First-principles data

| crystal | case | functional | substitution energy [eV] |
|---|---|---|---|
| zinc-blende GaN | Ir on the Ga site, 1 in 16 | DFT (r2SCAN) | 5.82 |